Computed values

tetragonal MgIn8 (space group I4/mmm, No. 139) by the RPA on formation and cohesion (on r2SCAN's orbitals) → RPA cohesive energy 2.36 eV/atom
tetragonal BaCa2Ti2O7 (space group I4/mmm, No. 139) by the RPA on formation and cohesion (on r2SCAN's orbitals) → RPA cohesive energy 5.93 eV/atom
tetragonal AlTiN2 (space group P4/mmm, No. 123) by the RPA on formation and cohesion (on r2SCAN's orbitals) → RPA cohesive energy 5.77 eV/atom
As2S5 (space group Fdd2) by the RPA on formation and cohesion (on r2SCAN's orbitals) → RPA cohesive energy 2.86 eV/atom, ΔE_f^RPA -0.10 eV/atom [observed: As2S5 (amorphous): formation enthalpy -146 kJ/mol (298.15 K)]
hexagonal SrAuP (space group P6_3/mmc, No. 194) by the RPA on formation and cohesion (on r2SCAN's orbitals) → RPA cohesive energy 3.68 eV/atom, ΔE_f^RPA -0.962 eV/atom
monoclinic As2O3 (space group P2_1, No. 4) by the RPA on formation and cohesion (on r2SCAN's orbitals) → RPA cohesive energy 3.95 eV/atom, ΔE_f^RPA -1.35 eV/atom [observed: As2O3 (phase not stated): cohesive energy 4.16 eV per atom (heats of formation), formation enthalpy -157 kcal/mol (298 K)]
beta-LiAsSe2 by the RPA on formation and cohesion (on r2SCAN's orbitals) → RPA cohesive energy 2.90 eV/atom, ΔE_f^RPA -0.65 eV/atom
BeAl2S4 (space group I-42m) by the RPA on formation and cohesion (on r2SCAN's orbitals) → RPA cohesive energy 4.29 eV/atom, ΔE_f^RPA -1.35 eV/atom
CoNi3Si4 (space group P21/m) by the RPA on formation and cohesion (on r2SCAN's orbitals) → RPA cohesive energy 4.75 eV/atom
monoclinic Sb2AsSe2 (space group C2/m, No. 12) by the RPA on formation and cohesion (on r2SCAN's orbitals) → RPA cohesive energy 2.80 eV/atom, ΔE_f^RPA -0.20 eV/atom
pyrite-type MgSe2 by the RPA on formation and cohesion (on r2SCAN's orbitals) → RPA cohesive energy 3.11 eV/atom, ΔE_f^RPA -1.07 eV/atom
CdTe by the RPA on formation and cohesion (on r2SCAN's orbitals) → RPA cohesive energy 2.14 eV/atom, ΔE_f^RPA -0.53 eV/atom [observed: cohesive energy 96 kcal/mol, or 2.08 eV per atom (four-coordinate structure), formation enthalpy -92.5 kJ/mol (single crystal, 298 K)]
tetragonal Pd6Tl2B (space group P4/mmm, No. 123) by the RPA on formation and cohesion (on r2SCAN's orbitals) → RPA cohesive energy 3.77 eV/atom, ΔE_f^RPA -0.28 eV/atom
Fe3CoGa (space group R-3m) by the RPA on formation and cohesion (on r2SCAN's orbitals) → RPA cohesive energy 4.03 eV/atom
AlB2-type BaGa2 (space group P6/mmm) by the RPA on formation and cohesion (on r2SCAN's orbitals) → RPA cohesive energy 2.95 eV/atom, ΔE_f^RPA -0.532 eV/atom
diaspore (AlO(OH)) (space group Pnma) by the RPA on formation and cohesion (on r2SCAN's orbitals) → RPA cohesive energy 5.16 eV/atom, ΔE_f^RPA -2.55 eV/atom [observed: formation enthalpy -1000 kJ/mol (α, orthorhombic, 298.15 K)]
cubic ZrTi2H4 (space group Fd-3m, No. 227) by the RPA on formation and cohesion (on r2SCAN's orbitals) → RPA cohesive energy 3.93 eV/atom
Ti6Fe5Rh (space group Cmmm) by the RPA on formation and cohesion (on r2SCAN's orbitals) → RPA cohesive energy 4.84 eV/atom
four-layer hexagonal BaRuO3 by the RPA on formation and cohesion (on r2SCAN's orbitals) → RPA cohesive energy 5.11 eV/atom, ΔE_f^RPA -1.96 eV/atom
orthorhombic TaPtSi (space group Pnma, No. 62) by the RPA on formation and cohesion (on r2SCAN's orbitals) → RPA cohesive energy 6.74 eV/atom, ΔE_f^RPA -0.706 eV/atom
inverse Heusler Mn2CoSi by the RPA on formation and cohesion (on r2SCAN's orbitals) → RPA cohesive energy 3.67 eV/atom
monoclinic YMoN3 (space group C2/c, No. 15) by the RPA on formation and cohesion (on r2SCAN's orbitals) → RPA cohesive energy 5.87 eV/atom, ΔE_f^RPA -0.88 eV/atom
Sc3GeS2 (space group Immm) by the RPA on formation and cohesion (on r2SCAN's orbitals) → RPA cohesive energy 5.22 eV/atom, ΔE_f^RPA -1.69 eV/atom
BaAg2Al3 (space group P6/mmm) by the RPA on formation and cohesion (on r2SCAN's orbitals) → RPA cohesive energy 3.09 eV/atom, ΔE_f^RPA -0.27 eV/atom
monoclinic Li2B2O4(OH)4 (space group P2_1/c, No. 14) by the RPA on formation and cohesion (on r2SCAN's orbitals) → RPA cohesive energy 4.30 eV/atom, ΔE_f^RPA -1.613 eV/atom
tetragonal OsO2 (space group P4_2/mnm, No. 136) by the RPA on formation and cohesion (on r2SCAN's orbitals) → RPA cohesive energy 5.47 eV/atom, ΔE_f^RPA -0.94 eV/atom [observed: cohesive energy 5.47 eV per atom (heats of formation), formation enthalpy -294.55 kJ/mol (298 K)]
monoclinic LiBH3 (space group C2/m, No. 12) by the RPA on formation and cohesion (on r2SCAN's orbitals) → RPA cohesive energy 3.15 eV/atom, ΔE_f^RPA -0.353 eV/atom
monoclinic Ba2(O2)F2 (space group C2/m, No. 12) by the RPA on formation and cohesion (on r2SCAN's orbitals) → RPA cohesive energy 4.78 eV/atom, ΔE_f^RPA -3.12 eV/atom